First-principles data

[PBEsol on HSE06 geometries] monoclinic ZrO2 [P21/c], complex of the O vacancy and substitutional Nb on the Zr site, charge -2, spin 1/2, on the O site with 4 Zr at a mean 2.21 Å, about C1 symmetry, nucleus: Nb with 6 O at 2.07 to 2.36 Å, part of the defect and with the most spin (remark: not checked against measurements): quadrupole coupling eQVzz/h of ⁹³Nb = -18.9 MHz
[PBEsol on HSE06 geometries] m-HfO2, complex of substitutional Nb on the Hf site and substitutional N on the O site, charge -1, spin 1/2, on the O site with 4 Hf at a mean 2.20 Å, about C1 symmetry, nucleus: Nb with 6 O at 2.05 to 2.26 Å and 1 N at 2.12 Å, part of the defect and with the most spin (remark: not checked against measurements): quadrupole coupling eQVzz/h of ⁹³Nb = -109 MHz